First-principles data

With HSE, we obtain for the Rh interstitial in 4H-SiC (4H polytype, charge 0, spin 1/2, about C1 symmetry, nucleus: Si with 4 C at 1.85 to 2.01 Å and 1 Rh at 2.30 Å, 1.93 Å from the atom with the most spin) a Voronoi spin population of the atom of -0.001 electrons, a N$_s$↑ − N$_s$↓ in the atom's PAW sphere of -0.002 electrons, an integrated p spin density inside the atomic PAW sphere of -0.006 electrons and an integrated d spin density inside the atomic PAW sphere of 0.005 electrons.

Calculations on a surface Hf atom (bonded to 6 O; 0.9 Å below the adsorbate-free surface's top heavy atom) beside intact adsorbed Ru(EtCp)2 on HfO$_2$(001) (monoclinic, clean surface) (at a coverage of 0.95/nm²) with PBEsol ΔSCF on r2SCAN+rVV10 geometries (remark: its lab check passed, but had no case like this; the surface is metastable, as it has a lower form; partly dissociated, with a bond stretched by over 18%; a bond of the surface opens; less sure, as electrons probably drifted into a level that the hole pulls down; less sure for a transition metal in a compound) yield a Hf 4f7/2 binding energy shift relative to the substrate peak of -0.12 eV.

With HISS, we obtain for Hg substituting for Ga in 3C-GaP (spin magnetic moments of 1 and 0 μB in charge states 0 and -1, respectively) (remark: from an extrapolated curve; such values missed their lab check) a reorganization energy in charge state 0, from the optimized geometry of charge state -1 of 0.11 eV and a HR factor, q = 0, starting at the q = -1 geometry of 7.6.

With r²SCAN, we obtain for the S–H complex (S$_{As}$–H$_{i}$) in CuAu-I ordered InGaAs$_2$ (P$\bar{4}$m2) (In and Ga in alternate (001) planes (the real alloy is mostly random), charge 0, Cs symmetry, atom: the defect's S, with 1 Ga and 2 In as neighbours) a highest local vibrational mode (LVM) frequency with only this atom allowed to move of 266 1/cm, an Einstein wavenumber along the intermediate principal axis (all other atoms fixed) of 262 1/cm and an Einstein-oscillator wavenumber ν̃_E for one atom vibrating along its axis of smallest force constant in an otherwise rigid lattice of 176 1/cm.

With HSE06 on r2SCAN+rVV10 geometries, we obtain for a bilayer of GaSe-type GaInSe2 (Se-Ga-In-Se from the bottom) on ZrSe2 in AbC BccB stacking (sites lettered from the bottom, anions in capitals, strained to a common lattice) (remark: not checked against measurements) a calculated band-gap energy of 1.24 eV.

Calculations on a Si dangling bond (backed by two N and one O) with the Si replaced by B, near the Si$_2$N$_2$O/Si(001) interface (a-Si$_2$N$_2$O side of interface 1, d = 3.5 Å) with HSE (remark: one site in one model; not checked against measurements) yield a passivation reaction energy (negative if exothermic) exchanging atoms with α-rhombohedral B and Si (Fermi level at mid-gap of Si) of -1.03 eV.

Calculations on Sn impurity in TiN (Fm$\bar{3}$m) (chemical potentials bounded by the elemental phases or spontaneous vacancy formation, competing compounds not considered) with RPBE on r2SCAN geometries (remark: the same calculation in r2SCAN missed its lab check) yield a Ti-rich equilibrium activation enthalpy of diffusion via V_N, with its most stable site as the zero of energy of 5.26 eV and an equilibrium E$_a$ for N-vacancy-assisted diffusion from the ground-state site, N-rich of 10.55 eV.

With r2SCAN+rVV10, we obtain for atomic Br adsorbed on bare monoclinic ZrO2(-111) (coverage 0.75 per nm²) (remark: not checked against measurements) an adsorption energy (negative if bound) of -1.31 eV and a binding energy relative to ½ Br$_2$ (negative = more stable than ½ Br$_2$) of -0.14 eV.

With LAK on r2SCAN geometries, we obtain for an O atom (bonded to 2 Ga and 1 Zn; 3.73 Å from the defect) at an O vacancy holding two H (charge 0; as two H on metals; the missing O was bonded to 4 Zn; nearest metals Zn at 1.6 Å, Zn at 1.8 Å, Zn at 2.3 Å, Zn at 2.6 Å and Zn at 3.4 Å) in amorphous Ga-Zn oxide (Ga:Zn = 1:2) (remark: such values missed their lab check; a learned potential made the glass) a ¹⁷O quadrupolar coupling constant C_Q of 4.29 MHz.

With harmonic transition-state theory on rev-vdW-DF2, we obtain for TaBr$_5$(a) → TaBr$_4$(a) + Br(a) on Si-terminated TaSi$_2$(10$\bar{1}$2) predosed to a coverage of 6.5 I atoms/nm² (slab cell with a surface area of 1.53 nm²) (remark: this method missed its lab check on clean surfaces' barriers; the surface itself rearranges; an adsorbed state may be short-lived; the layer rearranges into a higher form than its reference, and a lower one may exist; the search may have missed a lower arrangement of the layer; only an estimate, as no saddle converged; may be too fast, as any rise to the separated fragments isn't counted) a log10(k$_1$/s⁻¹), forward step, T = 200 °C of -3.9, a log10(k$_1$/s⁻¹), forward step, T = 300 °C of -0.9 and a log10(k$_1$/s⁻¹), forward step, T = 400 °C of 1.1.

Calculations on Ni substituting for Al at the Σ5 (310)[001] symmetric tilt grain boundary in RhAl with the CsCl structure (A = 0.84 nm² per solute) with RPBE (remark: not checked against measurements) yield a Δ(2γ_int) per solute atom in the Rice-Wang model, solute at its most stable site on either fracture surface (negative = embrittling) of 0.65 eV.

Calculations on H$_3$O⁺-mediated hydrolysis of the Si–C bond of the SiC or SiCO model cluster SiF$_3$-CH$_2$Si(OH)$_3$ in water (3 additional explicit H₂O, etchant at 1 mol L⁻¹, associative reaction path) with PBE0-D3(BJ)/SMD//B3LYP-D4 (remark: this method missed its lab check; probably too high, as the hydronium must stay beside the bond) yield a ΔG(separated reactants → reactant complex) at 25 °C of 26.9 kJ/mol, a G(TS1) − G(separated reactants) for Si–O bond formation with H transfer at 25 °C of 108.3 kJ/mol, a free energy of the adduct intermediate relative to the isolated reactants at 25 °C of 69.3 kJ/mol, a Gibbs energy of the Si–C cleavage/H-transfer transition state (TS2) at 25 °C measured from the reactants at infinite separation of 177.4 kJ/mol and a relative Gibbs energy of the post-reaction complex (25 °C, separated reactants as zero) of -37.0 kJ/mol.